Simulation summary

r2SCAN+U gives F5K2Ti (space group Pnma, no. 62) a C44 of 13.5 GPa, a C55 of 20.3 GPa and a C66 of 16.5 GPa.
r2SCAN+rVV10 predicts that Sr6Te3Se2S (space group C2/m) has a C44 of 41.4 GPa, a C55 of 23.2 GPa, a C66 of 21.6 GPa, a C15 of 9.4 GPa, a C25 of -5.1 GPa and a C35 of -4.4 GPa.
r2SCAN+rVV10 predicts that Ag2Bi5Sr5 (space group C2/m, no. 12) has a C46 of -3.1 GPa.
DFT-r2SCAN predicts that Ta6Nb3Mo (space group P21/m) has a C11 of 271 GPa, a C12 of 163 GPa, a C13 of 158 GPa, a C22 of 271 GPa, a C23 of 160 GPa and a C33 of 281 GPa.
r2SCAN+rVV10 gives Bi2MgNa2Sr (space group Pmc2_1, no. 26) a C11 of 57.8 GPa, a C12 of 19.0 GPa, a C13 of 16.4 GPa, a C22 of 47.2 GPa, a C23 of 15.0 GPa and a C33 of 54.2 GPa.
DFT-r2SCAN predicts that Dy3Si2O6Cl5 (space group C2/m) has a C11 of 144 GPa, a C12 of 25.1 GPa, a C13 of 55.4 GPa, a C22 of 111 GPa, a C23 of 12.2 GPa and a C33 of 124 GPa.
r2SCAN+rVV10 predicts that C16H8Cl2Cu2N4O2 (space group P-1, no. 2) has a C11 of 33.6 GPa, a C12 of 18.1 GPa, a C13 of 16.6 GPa, a C22 of 48.2 GPa, a C23 of 21.3 GPa and a C33 of 27.3 GPa.
DFT-r2SCAN predicts that In2La6NiRh (space group P-1, no. 2) has a C44 of 9.9 GPa, a C55 of 10.2 GPa, a C66 of 9.1 GPa, a C14 of 0.5 GPa, a C15 of 7.0 GPa and a C16 of 1.2 GPa.